lutetium niobate (LuNbO4) in Cmc2_1, #36 | DFT (PBEsol) | hole mass (harmonic mean over directions) 1.877 m_e | shear modulus (Hill average) 60.59 GPa | Young's modulus (Hill average) 151.8 GPa | highest zone-centre vibration of the computed cell 886.0 cm⁻¹ | Poisson's ratio (Hill average) 0.252 | longitudinal speed of sound in a polycrystal 5.073 km/s
In6Te3SeS2 in P1, #1 | rVV10 | hole mass (harmonic mean over directions) 0.239 m_e | shear modulus (Hill average) 13.99 GPa | Young's modulus (Hill average) 35.47 GPa | highest zone-centre vibration of the computed cell 234.1 cm⁻¹ | energy of mixing from In2TeSe and In2TeS in the Cm structure -0.159 meV/atom | Poisson's ratio (Hill average) 0.267
CaHfSiO5 in C2/c, #15 | r2SCAN+D3(BJ)-ATM (remark: doubtful) | hole mass (harmonic mean over directions) 1.298 m_e
Cd6Zn2SSe7 in P3m1 | rev-vdW-DF2 | hole mass (harmonic mean over directions) 0.171 m_e
K2InLiTeSe in I2_12_12_1, #24 | HSE06 hybrid DFT (remark: doubtful) | hole mass (harmonic mean over directions) 0.852 m_e
potassium calcium zinc telluride K2CaZn2Te4 in C2/m, #12 | DFT (PBEsol) | hole mass (harmonic mean over directions) 0.518 m_e | shear modulus (Hill average) 12.19 GPa | Young's modulus (Hill average) 30.93 GPa | Poisson's ratio (Hill average) 0.268 | longitudinal speed of sound in a polycrystal 2.944 km/s
Mg2Si2P3As in C2 | PBEsol+D3 | hole mass (harmonic mean over directions) 0.312 m_e
Cs2WO2S2 in C2/c, #15 | DFT (PBEsol) (remark: doubtful) | hole mass (harmonic mean over directions) 2.655 m_e
gold aluminum telluride AuAlTe2 in I-42d, #122 | optB86b-vdW (remark: doubtful: the gap is so narrow that the bands may be inverted) | hole mass (harmonic mean over directions) 0.068 m_e
BeInAlTe3Se in P1, #1 | r2SCAN meta-GGA | hole mass (harmonic mean over directions) 0.370 m_e | shear modulus (Hill average) 22.26 GPa | Young's modulus (Hill average) 55.87 GPa | highest zone-centre vibration of the computed cell 448.7 cm⁻¹ | energy of mixing from BeInAlSe4 and BeInAlTe4 in the I-4 structure 11.40 meV/atom | Poisson's ratio (Hill average) 0.255
Sn3AsO4F3 in R3 | DFT (PBEsol) | hole mass (harmonic mean over directions) 2.501 m_e | shear modulus (Hill average) 11.20 GPa | Young's modulus (Hill average) 25.78 GPa | elastic constant C11 21.96 GPa | elastic constant C12 3.32 GPa
barium calcium tungsten oxide BaCaW2O8 in I-4, #82 | DFT (PBEsol) (remark: doubtful) | hole mass (harmonic mean over directions) 2.349 m_e
SnPb4Se2Te3 in R3m, #160 | AM05 | hole mass (harmonic mean over directions) 0.111 m_e
MgZnMo2N4 in P-3m1 | EV93 | hole mass (harmonic mean over directions) 0.687 m_e
GaAlNAs in Cc, #9 | TM | hole mass (harmonic mean over directions) 1.183 m_e
potassium yttrium bismuth telluride K2YBiTe4 in P2/m, #10 | v2-sregTM | hole mass (harmonic mean over directions) 0.633 m_e